Within r²SCAN+rVV10, Si-doped tetragonal ZrO2 (P42/nmc) with 6.25% of the cation sites substituted (+2% biaxial strain relative to the polar phase's (001) plane, lowest-energy orientation for this phase, one Zr30Si2O64 SQS cell) (remark: this method missed its lab check; the tetragonal cell is distorted, and is tetragonal only on average) is found to have an energy relative to the monoclinic film of 18.4 meV per formula unit.